Ni$_6$Ir in R$\bar{3}$m by SevenNet-l3i5 (machine-learned potential) => compression modulus 228 GPa
Ba2ScAuS6 in Fm-3m by MACE-MPA-0 (machine-learned potential) => compression modulus 59 GPa
GaPt$_9$Sc$_2$ in P4/mmm by PBEsol => compression modulus 235 GPa
PdFeBaP$_2$ in F222 by r²SCAN => compression modulus 72 GPa
Ag2CdGeS4 in I-42m by PBEsol => compression modulus 67 GPa
CdLa$_3$O in Pm$\bar{3}$m by MACE-MPA-0 (machine-learned potential) => compression modulus 60 GPa
AuAgIr$_4$Y$_6$ in I4/mmm, on the lattice of Y6Cu4AgAu by r²SCAN => compression modulus 99 GPa
Ni2FeGaN in P4/mmm by HSE06 => compression modulus 164 GPa